First-principles data

MoSi2 (I4/mmm), 0.2 at.% excess Mo; RPBE + dilute-defect thermodynamics (remark: the same calculation in r2SCAN missed its lab check on diffusion in compounds; may not be converged with the cell's size); Ea,eff for V_Si-mediated diffusion along [001] at 300 °C (formation + migration) 1.94 eV